formula, symmetry, case, method, remark, result
rhombohedral LaAlO3, R-3c, interstitial Pd, r2SCAN meta-GGA, -, "shortest Pd–O bond length, q = +2 1.98 Å; shortest Pd–O bond length, q = +1 2.09 Å; shortest Pd–O bond length, q = 0 2.11 Å"
a Si dangling bond (backed by two N and one O) near the interface of Si4O5N2 on Si(001), -, "1.9 Å into the amorphous Si4O5N2 from interface 1, total charge 0, reaction: Si-F + H2O → Si-OH + HF", r2SCAN meta-GGA, "one path at one site in one model; only H's modes are counted, with one too many at the saddle; not checked against measurements", "change in forward barrier height due to zero-point energy, for hydrogen -0.085 eV; zero-point energy correction to the forward activation energy, with deuterium -0.060 eV; zero-point contribution to the barrier of the back reaction with hydrogen -0.062 eV; ZPE(transition state) − ZPE(final state) for deuterium -0.044 eV; change in reaction energy due to zero-point energy, for hydrogen -0.023 eV; ZPE correction to the reaction energy (D) -0.016 eV"
"Ir(111) with 0.25 ML of O in fcc hollows, (2×2)", -, "band of the bend of CH bonded to two C and Ru (mixed with the C-C stretch of CH bonded to two C and Ru; the highest in wavenumber of 6 such; 2 modes per cell) at the reacting site after the step RuCp2 → Ru(C5H5)* + C5H5*, 1.0 nm² cell", DFT (PBEsol), such values missed their lab check in r2SCAN+rVV10; the product may have lower forms, intensity-weighted ⟨ν̃_harm⟩ 1393 cm-1
"single hydrogen atom at an oxygen vacancy site in amorphous In-Sn-Zn oxide, cation ratio In:Sn:Zn = 4:1:1", -, mean over sites, HSE06 + transition-state theory with r2SCAN prefactors, a learned potential made the glass; not checked against measurements; in r2SCAN it would probably ionise first at some sites, "log10 hopping rate [s⁻¹], metal-bound H to OH, lowest-E_a hop, charge state +1, 100 °C 1.3; log10 hopping rate [s⁻¹], metal-bound H to OH, lowest-E_a hop, charge state +1, 250 °C 4.8; log10 hopping rate [s⁻¹], metal-bound H to OH, lowest-E_a hop, charge state +1, 400 °C 6.7"
A-type La2O3, -, "complex of hafnium replacing lanthanum and zirconium replacing lanthanum (Hf_La–Zr_La), charge +1, spin 1/2, about Cs symmetry, nucleus: Hf with 6 O at 2.12 to 2.14 Å, part of the defect, 4.0 Å from the atom with the most spin", DD-PBE0 on HSE06 geometries, this charge is never the stable one, local spin population from Voronoi analysis 0.005 electrons
Si dangling bond bonded to two O atoms and one Si atom near the interface between SiO2 and Si(110), -, "1.4 Å into the amorphous SiO2 from interface 1, total charge 0, reaction: Si-H + HCl → Si-Cl + H2", r2SCAN meta-GGA, one path at one site in one model; the products have a lower arrangement; only H's modes are counted; not checked against measurements, "change in forward barrier height due to zero-point energy, for hydrogen -0.066 eV; zero-point energy correction to the forward activation energy, with deuterium -0.047 eV; zero-point contribution to the barrier of the back reaction with hydrogen -0.022 eV; ZPE(transition state) − ZPE(final state) for deuterium -0.016 eV; change in reaction energy due to zero-point energy, for hydrogen -0.044 eV; ZPE correction to the reaction energy (D) -0.031 eV"
amorphous InGaO_x (In/Ga = 1/5), -, "O atom (bonded to 3 Ga; 3.13 Å from the defect) at an O vacancy with two H 4.2 and 7.2 Å away (charge +2; as one H on metal and a hydroxyl; the missing O was bonded to 3 Ga; the metals nearest to the vacant site are Ga at 1.9 Å, Ga at 2.2 Å, Ga at 2.3 Å, Ga at 3.0 Å and Ga at 3.0 Å)", r2SCAN meta-GGA, such values missed their lab check; a learned potential made the glass, electric quadrupole coupling constant C_Q of the O-17 nucleus 5.23 MHz; η_Q 0.77
oxygen vacancy with incorporated sulfur near the interface between amorphous Al2O3 and the amorphous InGaZnO4 beneath it, -, 2.4 Å into the amorphous InGaZnO4 from interface 1, HSE06 hybrid DFT, one site in one model; a metastable level; the glass itself may hold the carrier; the passivant doesn't stay bonded at the defect; includes a wider rearrangement of the stack; this method missed its lab check, "ε(+5/+4) − E_VBM, a-InGaZnO4 1.81 eV"